Computed values

According to r²SCAN, Ba2RhPdSn4 (Amm2) (6 GPa) has a volume of 25 Å3/atom.
According to MACE-MPA-0 (machine-learned potential), TiPdSi2 (P4/mmm) ((001) plane strained biaxially by -1%) has a volume of 14 Å3/atom.